First-principles data

Calculations on the gas-phase dissociation SbMe2(NHMe) → SbMe(NHMe) + CH3 with r²SCAN-D4//ωB97X-D3(BJ) (remark: not checked against measurements) yield a ΔE_diss(0 K) of 2.20 eV.